Task: estimate the RPBE//rev-vdW-DF2 result for the reaction SiSiSi* → Si2* + Si* on Mo(110) (remark: no saddle, as the path falls straight to the products).
Answer: energy of the highest point on the proposed path relative to the adsorbed reactant 0.59 eV

Q: What does r2SCAN+rVV10//rev-vdW-DF2 give for the reaction AlH3(N(CH3)3)* → AlH2(N(CH3)3)* + H* on Ru(0001) precovered with 13.8 Al per nm² (1.02 nm² cell) (remark: the same calculation in rev-vdW-DF2 missed its lab check on clean surfaces' barriers; an adsorbed state may be short-lived; the surface itself rearranges; no saddle, as the path falls straight to the products; further bonds break past the saddle; the top lies below the separated reactants or products)?
A: The energy of the highest point on the proposed path relative to the adsorbed reactant is -0.34 eV.

Q: What does optB88-vdW//rev-vdW-DF2 give for the reaction SiH2* → SiH* + H* on Ir(111) (remark: the same calculation in rev-vdW-DF2 missed its lab check; no saddle was found on the path)?
A: The energy of the highest point on the proposed path relative to the adsorbed reactant is 0.00 eV.

Q: What does optB88-vdW//rev-vdW-DF2 give for decomposition of adsorbed Co(CO)3(NO) to adsorbed Co(CO)2(NO) and adsorbed CO on the Co(0001) surface (remark: the same calculation in rev-vdW-DF2 missed its lab check; a ligand is bound by another atom than usual; it probably has a faster way to split; no saddle, as the path falls straight to the products)?
A: The energy of the highest point on the proposed path relative to the adsorbed reactant is 0.22 eV.

Q: What does r2SCAN+rVV10//rev-vdW-DF2 give for the reaction HCO* → CO* + H* on Si-terminated C54-TiSi2(111) (remark: the same calculation in rev-vdW-DF2 missed its lab check; no saddle was found on the path)?
A: The energy of the highest point on the proposed path relative to the adsorbed reactant is 0.75 eV.

Task: estimate the rev-vdW-DF2 result for the reaction Al(CH3CH(CH2)CH3)3* → Al(CH3CH(CH2)CH3)2* + CH3CH(CH2)CH3* on Al-terminated θ-CuAl2(001) (remark: this method missed its lab check; no saddle, as the path falls straight to the products).
Answer: energy of the highest point on the proposed path relative to the adsorbed reactant 0.14 eV and apparent activation energy along the proposed path, relative to the reactant in the gas phase -1.18 eV

Q: What does RPBE//rev-vdW-DF2 give for CHNC(CH3)NC* dissociation to CNC(CH3)NC* + H* at the (111) surface of rhodium (remark: no saddle, as the path falls straight to the products)?
A: The energy of the highest point on the proposed path relative to the adsorbed reactant is 0.54 eV.

Q: What does rev-vdW-DF2 give for the reaction SiHBr2* → SiBr2* + H* on Si-terminated hexagonal MoSi2(10-11) (remark: this method missed its lab check; the surface itself rearranges; no saddle, as the path falls straight to the products; the top lies below the separated reactants or products)?
A: The energy of the highest point on the proposed path relative to the adsorbed reactant is -0.02 eV.

Q: What does RPBE//rev-vdW-DF2 give for Al(CH3)2BrCl* ⟶ Al(CH3)2Br* + Cl* at the Al-terminated (110) facet of γ-phase TiAl (remark: no saddle, as the path falls straight to the products)?
A: The energy of the highest point on the proposed path relative to the adsorbed reactant is 0.92 eV.

Task: estimate the rev-vdW-DF2 result for CO* → C* + O* on Al/Sc-terminated Al3Sc(111) (remark: this method missed its lab check; no saddle, as the path falls straight to the products).
Answer: energy of the highest point on the proposed path relative to the adsorbed reactant 0.49 eV and apparent activation energy along the proposed path, relative to the reactant in the gas phase -0.68 eV

Task: estimate the RPBE//rev-vdW-DF2 result for SiH2N(C(CH3)(NCH3))(CH3)* → Me-amd* + SiH2* on Ni-terminated δ-Ni2Si(100) (b < a < c) (Me-amd: N,N'-dimethylacetamidinate) (remark: no saddle was found on the path).
Answer: energy of the highest point on the proposed path relative to the adsorbed reactant 0.23 eV

Q: What does RPBE//rev-vdW-DF2 give for the reaction Ti(C6H6)* → Ti* + C6H6* on Si-terminated TiSi(210) (axes b < c < a) (remark: no saddle was found on the path)?
A: The energy of the highest point on the proposed path relative to the adsorbed reactant is 1.52 eV.

Task: estimate the r2SCAN+rVV10//rev-vdW-DF2 result for Al(C2H5)2Cl* → Al(C2H5)2* + Cl* on Al/Ni-terminated NiAl(110) (remark: the same calculation in rev-vdW-DF2 missed its lab check; no saddle was found on the path).
Answer: energy of the highest point on the proposed path relative to the adsorbed reactant 0.08 eV and apparent activation energy along the proposed path, relative to the reactant in the gas phase -1.39 eV

Q: What does RPBE//rev-vdW-DF2 give for the reaction Ti(N(CH3)2)2(NH)Cl* → Ti(N(CH3)2)2(HCl)N* on N/Ti-terminated TiN(100) (remark: probably too high; no saddle, and the path may rise further; the top lies below the separated reactants or products)?
A: The energy of the highest point on the proposed path relative to the adsorbed reactant is 2.12 eV.

Q: What does r2SCAN+rVV10//rev-vdW-DF2 give for the reaction Al(CH3)2(Cp)* → Al(CH3)(Cp)* + CH3* on Al/Co-terminated CoAl(110) (remark: the same calculation in rev-vdW-DF2 missed its lab check; no saddle, as the path falls straight to the products; the slab's lower magnetic state isn't used)?
A: The energy of the highest point on the proposed path relative to the adsorbed reactant is 0.07 eV and the apparent activation energy along the proposed path, relative to the reactant in the gas phase is -2.34 eV.

Q: What does r2SCAN+rVV10//rev-vdW-DF2 give for Co(CH3N(CH2)CH2CH2N(CH3)CH3)Cl2* → CoCl2* + CH3N(CH2)CH2CH2N(CH3)CH3* over the Co/Si-terminated CoSi (100) surface (remark: the same calculation in rev-vdW-DF2 missed its lab check; the energy of spin polarization is rev-vdW-DF2's; no saddle, as the path falls straight to the products; the slab's lower magnetic state isn't used)?
A: The energy of the highest point on the proposed path relative to the adsorbed reactant is 0.11 eV.